SiH$_3$I adsorbate on a Sc/Si-terminated ScSi(010) slab (bulk axes c < a < b) / optB88-vdW//rev-vdW-DF2 (remark: the same calculation in rev-vdW-DF2 missed its lab check; a pose with a barely broken bond is lower; some starts fell apart, so it may be short-lived) / E$_{ad}$ (negative = bound) -1.91 eV / ΔE$_f$ (vs. SiH$_4$(g), HI(g), H$_2$(g)) -2.58 eV